crystal; case; theory; remark; result
α-cristobalite SiO2(101) with 4.9 Cl per nm²; etch step (*O)3SiCl + HF(g) + HF(g) → (*O)3SiF + HCl(g) + HF(g) (HF replacing Cl, with a second HF as the proton's relay), 1.63 nm² cell; HSE06-D3(BJ)//r²SCAN+rVV10 with a ωB97M-V cluster correction; r2SCAN+rVV10 missed its lab check on barriers; "forward barrier from the adsorbed state 1.22 eV; energy of the transition state with respect to the infinitely separated reactants 0.74 eV; reverse activation barrier with respect to the adsorbed final state 1.70 eV"
Cl-passivated Si(111); reaction SiCl2(g) + Cl* → SiCl3* (insertion in a surface bond) at a surface Si atom, 1.15 nm² supercell; RPBE//r²SCAN+rVV10; not checked against measurements; "Ea (relative to the adsorbed state) 1.55 eV; ETS − E(separated reactants) 1.70 eV; reverse barrier height Eb,rev 1.35 eV; ΔE‡_overall, largest rise from any state to a subsequent one 1.70 eV"
otherwise H-passivated Si(110) surface; "reaction SiH3* → SiH* + H2(g) (elimination from an adsorbed fragment; the group's H leaves with one of its own H atoms) at two bonded surface atoms (Ge-SiH3 and Ge-H), 1.25 nm² supercell"; r²SCAN+rVV10; not checked against measurements; "activation energy barrier (Ea) 2.13 eV; Eb,rev referenced to the adsorbed products 0.10 eV"
Si₄₀C₄₄H₆₀ model of a-SiC:H at 42 at% H; reaction Si-C + HF → Si-F + H-C of one molecule with one Si-C bond, at the bond giving the lowest saddle point located; r²SCAN on r²SCAN+rVV10 geometries; "barely checked against measurements; the glass is a bond-switching model; probably about 0.2 eV too low, to judge by coupled cluster on molecules"; activation energy Ea from the lowest-energy pre-reaction state at the bond 0.93 eV